## CrCaP2O7 (space group P-1)
hybrid DFT (HSE06) results
calculated band gap: 4.60 eV

## ZnGaPS (space group Pmm2)
hybrid DFT (HSE06) results
calculated band gap: 1.74 eV

## RbAs (space group P2_12_12_1)
r2SCAN+rVV10 results
calculated band gap: 0.92 eV

## benitoite-type BaSi4O9
hybrid DFT (HSE06) results
calculated band gap: 6.19 eV

## GaAcN (space group R-3m)
hybrid DFT (HSE06) results
calculated band gap: 0.00 eV

## Cs4SeCl2 (space group I41/amd)
DD-r2SCANH with spin-orbit coupling results
calculated band gap: 4.16 eV

## TiMg2O4 (space group P4_122), start: r²SCAN
GW (G₀W₀@r2SCAN) results
calculated band gap: 6.15 eV

## Er2CO (space group C2/c)
hybrid DFT (HSE06) results
remark: 4f levels left out
calculated band gap: 0.08 eV

## NbInBi2O7 (space group Pmna)
hybrid DFT (HSE06) results
calculated band gap: 3.08 eV
experiment: NbInBi2O7 (Fd-3m): band gap = 2.7 eV

## WBi2O6 (space group C2/m)
hybrid DFT (HSE06) results
calculated band gap: 3.15 eV

## MgBa2O3 (space group C2/c)
hybrid DFT (HSE06) results
calculated band gap: 5.08 eV

## Sr2Sc2O5 (space group C2/m), start: r²SCAN
GW (G₀W₀@r2SCAN) results
calculated band gap: 5.80 eV